Calculations on a Mn$_{\mathrm{In}}$ center in bixbyite In$_{2}$O$_{3}$ (charge 0, spin 2, on the In site with 6 O at a mean 2.19 Å, about C2 symmetry, nucleus: In with 6 O at 2.13 to 2.28 Å, 3.77 Å from the atom with the most spin, mean of 2 alike) with PBEsol on HSE06 geometries (remark: the isotropic part lacks core polarization) yield a Fermi contact hyperfine parameter a of ¹¹⁵In of 20.9 MHz and a ¹¹⁵In anisotropic HF coupling A$_{aniso}$ (A∥ = A$_{iso}$ + 2A_aniso) of 0.80 MHz.